First-principles data

Calculations on the GeS4Sr2 (0 1 1) surface (P2_1/m, No. 11) with r2SCAN yield an E_surf of 0.3 J m⁻².
With r2SCAN+rVV10, we obtain for the BiSc6Te5 (1 0 -1) surface (C2/m, No. 12) an E_surf of 0.6 J m⁻².
Calculations on the BaF6Ni2 (1 0 0) surface (Pnma, No. 62) with r2SCAN+U yield an E_surf of 0.7 J m⁻².
Calculations on the AgInTe4Zn2 (1 0 0) surface (I-4, No. 82) with r2SCAN yield an E_surf of 0.5 J m⁻².
Calculations on the strontium hexagallate magnetoplumbite (10-10) surface with r2SCAN+rVV10 yield an E_surf of 2.0 J m⁻².
With r2SCAN, we obtain for the (112) surface of Zr6ON2 (Pnnm) an E_surf of 1.9 J m⁻².
Calculations on the Cu4Sc3Si4 (1 1 4) surface (Immm, No. 71) with r2SCAN yield an E_surf of 1.7 J m⁻².
Calculations on the AsInTe3 (0001) surface (R3m, No. 160) with r2SCAN+rVV10 yield an E_surf of 0.2 J m⁻².
Calculations on the (1 1 0) surface of hafnon (hafnium silicate) with r2SCAN yield an E_surf of 1.5 J m⁻².
With r2SCAN, we obtain for the L12 AuCu3 (1 1 1) surface (Pm-3m, No. 221) an E_surf of 1.3 J m⁻².
With r2SCAN, we obtain for the Ga2GeNa2S6 (1 1 1) surface (Fdd2, No. 43) an E_surf of 0.4 J m⁻².
Calculations on the ordered HgSe0.25S0.75 (1 1 0) surface (P-43m, No. 215) with r2SCAN+rVV10 yield an E_surf of 0.3 J m⁻².
Calculations on the Al2Ge2Nd (10-12) surface (P-3m1, No. 164) with r2SCAN+rVV10 yield an E_surf of 0.9 J m⁻².
With r2SCAN, we obtain for the FePtZr4 (1 1 1) surface (I422, No. 97) an E_surf of 1.8 J m⁻².
With r2SCAN, we obtain for the Mg3MnRh4 (1 1 1) surface (Im-3m, No. 229) an E_surf of 2.1 J m⁻².
With r2SCAN, we obtain for the C3HfNb2 (1 1 0) surface (I4/mmm, No. 139) an E_surf of 1.6 J m⁻².
Calculations on the (0001) surface of CaAu8Bi3 (R3m) with r2SCAN+rVV10 yield an E_surf of 0.9 J m⁻².
Calculations on the C4IrSc3 (0 0 1) surface (C2/m, No. 12) with r2SCAN yield an E_surf of 1.8 J m⁻².
Calculations on the Mn3Pd12Ta (1 0 0) surface (P4/mmm, No. 123) with r2SCAN yield an E_surf of 1.8 J m⁻².
Calculations on the CGa2Ti6 (2 0 1) surface (P4/mmm, No. 123) with r2SCAN yield an E_surf of 2.1 J m⁻².
With r2SCAN, we obtain for the (10-1) surface of Ag2InAlSe2S2 (C2) (remark: perhaps lowered by a distortion) an E_surf of 0.6 J m⁻².
With r2SCAN, we obtain for the GeNaO4Y (0 1 0) surface (Pnma, No. 62) an E_surf of 1.0 J m⁻².
Calculations on the InN2Ti (11-20) surface (R-3m, No. 166) with PBEsol yield an E_surf of 0.5 J m⁻².
With r2SCAN, we obtain for the Ag3CaGa2 (2 0 1) surface (Cmmm, No. 65) an E_surf of 0.9 J m⁻².
Calculations on the GeO8Ti3 (0 1 0) surface (Cmmm, No. 65) with r2SCAN yield an E_surf of 0.7 J m⁻².
Calculations on the (100) surface of Zr2S (Pnnm) with r2SCAN yield an E_surf of 1.3 J m⁻².
Calculations on the InSc2Sn3 (1 1 8) surface (I4_1/amd, No. 141) with r2SCAN yield an E_surf of 0.9 J m⁻².
With r2SCAN, we obtain for the Br8Na6Sn (1 0 0) surface (Fm-3m, No. 225) an E_surf of 0.1 J m⁻².
Calculations on the (01-11) surface of Sr9Sn3O2 (P-3m1) with r2SCAN (remark: perhaps lowered by a distortion) yield an E_surf of 0.7 J m⁻².
With r2SCAN, we obtain for the (012) surface of BaLaCuTe3 (Pnma) (remark: perhaps lowered by a distortion) an E_surf of 0.4 J m⁻².
Calculations on the (114) surface of KSrCu2Te4 (I4mm) with r2SCAN+rVV10 yield an E_surf of 0.5 J m⁻².
With r2SCAN+rVV10, we obtain for the monoclinic silver antimony sulfide (1 1 -1) surface (C2/c, No. 15) an E_surf of 0.5 J m⁻².